r2SCAN with half a core hole run on amorphous InGaZnO4 (cooled at 3 K/ps), O atom (neighbours Zn at 1.89 Å (which has 4 O), In at 2.04 Å (6 O), In at 2.04 Å (5 O)), defect-free, quenched sample 1, 1 eV broadening, energy scale calibrated to ZnO's measured peak (remark: such values missed their lab check; a learned potential made the glass) finished: oxygen K-edge photoabsorption onset (defined by σ reaching 0.25 Mb) = 531.51 eV, normalized first moment of the O K-edge XAS spectrum over 528–548 eV = 538.72 eV, O K-edge XAS peak position (1st of 3 peaks) = 534.3 eV, energy of the 2nd of 3 peaks in the O K-edge XANES = 536.9 eV, energy of the 3rd of 3 peaks in the O K-edge XAS spectrum = 539.1 eV